DFT results

We ran r²SCAN on Sr2Ca3Zn4 in P21/c and found that its number of 3d electrons per zinc atom in filled states is 10 and its occupied Zn 3d band centre relative to EF is -7.31 eV.

When monoclinic Y2Sc3Ru2 in C2/m, No. 12 is calculated with r²SCAN, the NN Sc–Ru separation is 2.67 angstrom and the NN Y–Ru separation is 2.88 angstrom.